Simulation summary

monoclinic KRbLaYTe₄ in P2/m, monoclinic / r²SCAN+D3(BJ)-ATM / average ε_∞: 5.682 / n_∞ (orientational average): 2.384
rhombohedral Ca₃Al₂Te₆ in R3, rhombohedral, biaxially strained by -2% in the (0001) plane / r2SCAN (remark: doubtful: it relaxed to a cell whose proportions differ from the given one's by over 8%) / average ε_∞: 5.197 / n_∞ (orientational average): 2.280